Simulation summary

CAsF5N2OTe2 [P21/c] by HSE06+D3 -> average electron effective mass 3.62 mₑ
MgPtO3 [P6322] by TASK (remark: doubtful) -> average electron effective mass 1.49 mₑ
ZnMgPb2S4 [Pm, #6] by TASK -> average electron effective mass 0.72 mₑ
TiPbZnMgO6 [R3, #146] by HLE17 -> average electron effective mass 1.16 mₑ
Cd4Mg3ZnS2Te6 [Cm] by GLLB-SC -> average electron effective mass 0.16 mₑ
Bi4SrBaO12 [C2/m, #12], (001) in-plane biaxial strain of -0.8% by DFT (r2SCAN) -> average electron effective mass 0.43 mₑ
γ-tellurium dioxide [P2_12_12_1, #19] by TM -> average electron effective mass 0.74 mₑ
LiHTe [Pmc2_1, #26], (100) in-plane biaxial strain of +2.25% by DFT-PBEsol (remark: doubtful) -> average electron effective mass 0.50 mₑ
Ruddlesden–Popper Ta2SrK2O7 by DFT (r2SCAN) -> average electron effective mass 0.46 mₑ
PbKF3 [Pm-3m, #221] by PBEsol+D3 -> average electron effective mass 0.74 mₑ
wurtzite GaP [P63mc] by DFT (LDA) -> average electron effective mass 0.17 mₑ; vs observed: GaP (F-43m): electron mass = 0.25 m_e (n-type, cyclotron mass, B along [100], pulsed-field cyclotron resonance)
Al4GaSc3N8 [Cm, #8], (010) in-plane biaxial strain of +1% by MS-B86bl -> average electron effective mass 0.33 mₑ
wurtz-kesterite ZnAg2SiS4, under 3 GPa pressure by hybrid DFT (HSE06) -> average electron effective mass 0.23 mₑ
ZnCd2Mg3Te6 [P-4m2, #115] by DFT-PBEsol -> average electron effective mass 0.12 mₑ
TiHf3O8 [P-4m2, #115] by DFT-PBEsol -> average electron effective mass 1.24 mₑ
BiBa4Te2I [I4/mmm, #139] by DFT (r2SCAN) (remark: doubtful) -> average electron effective mass 0.35 mₑ
AlGaZnS4 [I-4, #82], (001) in-plane biaxial strain of -1.2% by r2SCAN+rVV10 -> average electron effective mass 0.29 mₑ
ZrGeSiN4 [Imma, #74], (001) in-plane biaxial strain of +1% by DFT (r2SCAN) -> average electron effective mass 0.40 mₑ
Cs2NiBrCl5 [I4mm], +1.2% biaxial strain in the (001) plane by DFT-PBEsol (remark: doubtful) -> average electron effective mass 0.97 mₑ
WMoO6, sheet, -0.8% biaxial strain in its plane by DFT (LDA) -> average electron effective mass 0.51 mₑ
C2H18CdN2O12S2 [P-1, #2], under 1 GPa pressure by HSE06+D3(BJ) -> average electron effective mass 0.82 mₑ
Al2GaP3 [Cc, #9], +2% [100] uniaxial strain by DFT (r2SCAN) -> average electron effective mass 0.35 mₑ
fluorine (F) [R-3m, #166], under 4 GPa pressure by HSE06+D3 (remark: doubtful: two programs disagree under rVV10) -> average electron effective mass 1.26 mₑ
Ga3AlN4 [P3m1], -1.6% uniaxial strain along [0001] by GLLB-SC -> average electron effective mass 0.23 mₑ